Simulation summary

| Compound | Symmetry | Method | Formation energy from the elements [eV atom⁻¹] | experimental value |
|---|---|---|---|---|
| ScBi (scandium bismuthide) | P6_3/mmc, no. 194 | DFT (r2SCAN) | -0.85 | - |
| intermetallic ScMnCo4Al2 | P4/mmm, no. 123 | DFT (PBEsol) | -0.41 | - |
| NaI | P63/mmc | DFT (r2SCAN) | -1.47 | NaI (Fm-3m): formation enthalpy -288 kJ/mol (298 K) |
| Ag1 As1 H2 In1 P1 Sr2 | Pmna, no. 53 | DFT (r2SCAN) | -0.68 | - |
| hafnium titanium tin oxide (Hf4TiSn3O16) | P2, no. 3 | DFT (r2SCAN) | -2.98 | - |
| indium aluminum fluoride (InAlF4) | Pnma, no. 62 | DFT (r2SCAN) | -3.20 | - |
| rhodium vanadium oxide (Rh11VO18) | P-3, no. 147 | r2SCAN+U | -1.10 | - |
| Be1 Mg1 O8 Ti2 V2 | C222_1, no. 20 | r2SCANh | -3.03 | - |
| intermetallic YbCu2Al | P6_3/mmc, no. 194 | DFT (r2SCAN) | -0.32 | - |
| Ni1 O6 Rh1 Te1 | P4_2nm, no. 102 | r2SCAN+U | -1.15 | - |
| InGa3BiSb3 | R3m | DFT (r2SCAN) | -0.17 | - |
| Hg9Po4Se5 | I-4m2 | r2SCAN+rVV10 | -0.12 | - |
| bismuth indium oxide (Bi2InO6) | P4_2/mnm, no. 136 | r2SCAN+rVV10 | -1.28 | - |
| MgZn4O5 | I4/m | DFT (r2SCAN) | -1.82 | - |
| Zr6NbN8 | Cmmm | DFT (r2SCAN) | -1.77 | - |
| Cu3 Mg2 O6 Sb1 | R-3c, no. 167 | hybrid DFT (HSE06) | -1.61 | - |
| As1 S1 Sc1 | P3m1, no. 156 | DFT (r2SCAN) | -1.48 | - |
| lead antimonide (PbSb) | P6_3/mmc, no. 194 | DFT (r2SCAN) | 0.05 | - |
| Cd4Te3S | Pmm2 | r2SCAN+rVV10 | -0.56 | - |
| Cs2S2O6 | P63mc | r2SCAN+rVV10 | -1.83 | - |
| Cs1 H1 Te1 | I4/m, no. 87 | r2SCAN+rVV10 | -0.71 | - |
| potassium barium telluride (K2Ba2Te3) | R-3m, no. 166 | r2SCAN+rVV10 | -1.65 | - |
| intermetallic V2Fe6Co | I4/mmm, no. 139 | DFT (r2SCAN) | -0.13 | - |
| Al1 Sb1 Se1 Zn1 | Pmn2_1, no. 31 | r2SCAN+rVV10 | -0.51 | - |
| Sc2ReCu | Fm-3m | DFT (r2SCAN) | -0.11 | - |
| cobalt tin tantalum oxide (CoSnTa2O8) | C2/c, no. 15 | r2SCAN+U | -2.60 | - |
| Pt16Sn15S17 | R3 | DFT (r2SCAN) | -0.62 | - |
| trirutile Cr2WO6 | - | r2SCAN+U | -2.32 | - |
| yttrium tantalum niobium oxide (YTa2NbO6) | Cmcm, no. 63 | DFT (PBEsol) | -2.85 | - |
| C1 N1 Zr2 | R-3m, no. 166 | DFT (r2SCAN) | -1.53 | - |
| Br2 O8 Os3 | I4/mmm, no. 139 | r2SCAN+rVV10 | -0.90 | - |
| magnesium indium boride (Mg2InB2) | P6_3/mmc, no. 194 | DFT (r2SCAN) | -0.13 | - |